With PBEsol, we obtain for the band of the Si-O stretch of OH bonded to Hf and Si (mixed with the torsion of OH bonded to Si; 2 modes per cell) at the reacting site before the step O-H* + O-Hf(OH)3* → (O)2Hf(OH)2* + H2O (earlier: HfCl4 binds at O-H and loses Cl as HCl, then H2O replaces the grafted group's Cl with OH, releasing HCl (three times)) on amorphous SiO2 surface carrying 4.1 × 10¹⁴ OH/cm² (1.5 nm² supercell) (remark: such values missed their lab check in r2SCAN+rVV10; one small patch, and a learned potential made the glass) a harmonic freq. (intensity-weighted avg.) of 921 cm⁻¹.